{"formula": "BaIrPtGa2", "sg": "P4/nmm", "case": "neutral Ga_Ir, 30-atom host supercell", "xc": "HSEsol", "near-Fermi-level density of states (DOS, window half-width ≈ 0.4 eV) [states/eV per atom]": 0.396}
{"formula": "HfFeRhAl", "sg": "F-43m", "case": "(110) surface plane, 4.3 Å thick", "xc": "r2SCAN", "remark": "doubtful: it includes the strain energy of another functional's geometry", "specific surface energy [J/m²]": 2.07}